DFT results

PBEsol predicts that tetragonal Br5 Cs2 Rh1 (space group P4/mmm) (on the lattice of Cs2RhCl5) (remark: doubtful) has a density of states within about 0.2 eV of the Fermi level of 0.668 states/eV per atom.